Simulation summary

Calculations on a surface Ti atom (bonded to 5 N, and to N of the adsorbate; 0.2 Å above the adsorbate-free surface's top heavy atom) beside intact adsorbed NH2 on bare TiN(100) (coverage 0.86 per nm²) with PBEsol ΔSCF on r2SCAN+rVV10 geometries (remark: its lab check passed, but had no case like this) yield a Ti 2p3/2 BE shift from the substrate signal of 0.53 eV.
With r2SCAN ΔSCF on r2SCAN+rVV10 geometries, we obtain for a surface Ti atom (bonded to 5 O, and to N of the adsorbate; 1.4 Å below the adsorbate-free surface's top heavy atom) beside reacted Hf(NMe2)4 (turned into C8H25HfN4 (with H from the slab, on O and Ti)) on (001)-oriented anatase TiO₂ after surface hydroxylation (4.7 × 10¹⁴ terminal OH groups/cm²) (adsorbed at a surface density of 0.78 × 10¹⁴ per cm²) (remark: its lab check passed, but had no case like this; the real surface's full reconstruction is left out; other products may be lower; less sure, as electrons probably drifted into a level that the hole pulls down; less sure for a transition metal in a compound) a Ti 2p3/2 BE shift from the substrate signal of -0.47 eV and a Ti 2p3/2 XPS shift due to final-state effects, measured from the substrate's own peak of -0.21 eV.
Calculations on a surface Ti atom (bonded to 8 Si, and to S of the adsorbate; level with the adsorbate-free surface's top heavy atom) beside intact adsorbed thiophene on clean (001) face of TiSi₂ in the C54 structure (adsorbed at a surface density of 0.64 × 10¹⁴ per cm²) with RPBE ΔSCF on r2SCAN+rVV10 geometries (remark: its lab check passed, but had no case like this; the thin slab distorts; the surface is metastable, as it has a lower form) yield a Ti 2p3/2 BE shift from the substrate signal of 0.47 eV.